Computed values

NaCl-type AlN with 8.33% Sr and 8.33% Ti substitution on the cation sublattice, cell and ions relaxed to zero stress, single Al40Sr4Ti4N48 SQS cell / r²SCAN+rVV10 / effective coordination number of N: 5.3 / average bond length of N: 2.045 Å
wurtzite AlN in P63mc, S on N's site next to Sc on Al's site, charge 0, spin 1/2, about Cs symmetry, nucleus: Sc with 4 N at 2.05 to 2.46 Å and 1 S at 2.39 Å, part of the defect and with the most spin / HSE06 (remark: transition-metal guests' couplings missed their lab check; the orbital term is left out, and may be large) / smallest-magnitude principal value of the ⁴⁵Sc hyperfine tensor: -36.3 MHz / eigenvalue of the hyperfine matrix A(⁴⁵Sc) with the middle absolute value: -52.8 MHz / scandium-45 principal hyperfine parameter of greatest magnitude: -118 MHz / core-polarization contribution to the ⁴⁵Sc isotropic hyperfine coupling constant: -87.3 MHz
Si–O bond breaking by H2O in the presence of assisting H3PO4 in aqueous solution for Si(CF3)(OH)2–OSiH3, a cluster model of a low-k film or silane monolayer, 3 additional explicit water molecules, 1 M etchant, associative mechanism / LC-ωPBE-D3(BJ)/SMD//B3LYP-D4 (remark: this method missed its lab check) / ΔG(separated reactants → adduct IM3) at 25 °C: 49.0 kJ mol⁻¹ / Gibbs free energy of the fourth transition state (Si-O bond cleavage) relative to the separated reactants at 25 °C: 52.3 kJ mol⁻¹ / G(product complex) − G(separated reactants) at 25 °C: 29.7 kJ mol⁻¹
hydroxylated α-Al2O3(0001), with 15.3 bridging OH per nm², band of the O-H stretch of OH bonded to two Al (mixed with the O-H stretch of weakly hydrogen-bonded OH bonded to two Al; one mode per cell) at the reacting site before the step O-H* + (O)2MoF4* → (O)3MoF3* + HF (earlier: MoF6 binds at O-H and loses F as HF, then the grafted group loses F as HF to another O-H), 1.4 nm² cell / PBEsol (remark: such values missed their lab check in r2SCAN+rVV10) / harmonic normal-mode frequency: 3677 cm^-1